Simulation summary

We ran HSE06-D3(BJ)//r2SCAN+rVV10 on tetraisopropoxohafnium adsorbed on a full inhibitor layer of (dimethylamino)trimethylsilane (bound by SiMe3(NMe2) + H* → SiC3H9* + C2H7N; 2.5 per nm²) on amorphous HfO2 with 6.7 OH per nm² (1.19 nm² cell) (remark: not checked against measurements; crowded by its periodic images; one patch of a glass that a learned potential made) and found that its energy of molecular adsorption, with negative values meaning bound is -1.18 eV. We ran RPBE//r2SCAN+rVV10 on H2O adsorbed on a full inhibitor layer of isopropanol (bound by iPrOH → C3H7O* + ½ H2; 3.8 per nm²) on clean (0001) facet of Ru (1.57 nm² surface unit cell) (remark: r2SCAN+rVV10 missed its lab check on layers' densities and losses; includes a rearrangement of the surface) and found that its energy of molecular adsorption, with negative values meaning bound is 0.12 eV. When tricarbonyl(trimethylenemethane)ruthenium adsorbed on a full inhibitor layer of octylphosphonic acid (bound by OctPO3H2 → PC8H18O3* + ½ H2; 5.4 per nm²) on bare Cu(111) (1.48 nm² cell) is calculated with rev-vdW-DF2//r2SCAN+rVV10 (remark: not checked against measurements), the energy of molecular adsorption, with negative values meaning bound is -0.27 eV. When tricarbonyl(trimethylenemethane)ruthenium adsorbed on a full inhibitor layer of 3-hexyne (bound by hexyne + H* → C6H11*; 2.8 per nm²) on wurtzite CoO(0001) with 5.7 bridging OH per nm² (a model of cobalt's native oxide) (1.40 nm² cell) is calculated with rev-vdW-DF2//r2SCAN+rVV10 (remark: not checked against measurements; this method nearly closes the oxide's gap), the energy of molecular adsorption, with negative values meaning bound is -0.31 eV.